{"compound": "zinc-blende beryllium polonide", "system": "neutral H in an interstitial position, 32 atoms per supercell", "method": "DFT-r2SCAN", "largest displacement of a host atom [angstrom]": 0.020}
{"compound": "Pb7Se2Te5", "space_group": "P-1", "system": "neutral Li in an interstitial position, 28 atoms per supercell", "method": "DFT-PBEsol", "largest displacement of a host atom [angstrom]": 0.251}
{"compound": "YMo2Si2C", "space_group": "P4/mmm", "system": "neutral Y self-interstitial, 48 atoms per supercell", "method": "DFT-r2SCAN", "largest displacement of a host atom [angstrom]": 0.698}
{"compound": "HfZrGe2O8", "space_group": "Pm", "system": "neutral H in an interstitial position, 24 atoms per supercell", "method": "DFT-r2SCAN", "largest displacement of a host atom [angstrom]": 0.227}
{"compound": "RaMnTeO6", "space_group": "P312", "system": "neutral Mn self-interstitial, 27 atoms per supercell", "method": "DFT-r2SCAN", "largest displacement of a host atom [angstrom]": 0.319}
{"compound": "Ca4AuAgN2", "space_group": "Pm", "system": "neutral Ag vacancy, 32 atoms per supercell", "method": "DFT-r2SCAN", "largest displacement of a host atom [angstrom]": 0.162}
{"compound": "Ir8Pt", "space_group": "I4/mmm", "system": "neutral O in an interstitial position, 27 atoms per supercell", "method": "DFT-r2SCAN", "largest displacement of a host atom [angstrom]": 0.271}
{"compound": "Mg4GaSn3", "space_group": "P4/mmm", "system": "neutral Sn interstitial, 32-atom cell", "method": "DFT-r2SCAN", "largest displacement of a host atom [angstrom]": 3.222}
{"compound": "Ir2Ga", "space_group": "P2/m", "system": "neutral H in an interstitial position, 24 atoms per supercell", "method": "DFT-r2SCAN", "largest displacement of a host atom [angstrom]": 0.141}
{"compound": "RbO8", "space_group": "P4/mmm", "system": "neutral Li interstitial, 36-atom cell", "method": "r2SCAN+D3(BJ)", "largest displacement of a host atom [angstrom]": 0.483}
{"compound": "Sr2Au2PAs", "space_group": "P-6m2", "system": "neutral Li in an interstitial position, 24 atoms per supercell", "method": "DFT-r2SCAN", "largest displacement of a host atom [angstrom]": 0.278}
{"compound": "CaYSc2Se4", "space_group": "P2/m", "system": "neutral Y self-interstitial, 32 atoms per supercell", "method": "DFT-r2SCAN", "largest displacement of a host atom [angstrom]": 2.304}